When orthorhombic PtW (Pmma) is calculated with HSE, the bulk modulus is 332 GPa.